We ran DFT (r2SCAN) on the yttrium indium sulfide Y2InS [#166] (lattice fixed to that of Sc2InS) and found that its DOS near E_F (about ±0.2 eV) is 0.430 states/eV per atom, its free-carrier plasma energy averaged over all directions is 4.217 eV, its Drude plasma frequency for light polarized in the basal plane is 4.381 eV, its intraband plasma energy for polarisation parallel to the c axis is 3.869 eV, its bulk resistivity × MFP, directional mean is 16.60 10⁻¹⁶ Ω m² and its in-plane ρ_0 × λ (⊥ c) is 15.90 10⁻¹⁶ Ω m².

We ran DFT (r2SCAN) on the V-Pt compound VPt [#123] (under biaxial strain of -1% in the (001) plane) and found that its DOS near E_F (about ±0.2 eV) is 0.610 states/eV per atom, its Fermi-surface average of v_F is 5.071 10⁵ m/s, its strain energy per atom is 4.889 meV per atom and its avg. in-plane stress (+ = tension) is -5.694 GPa.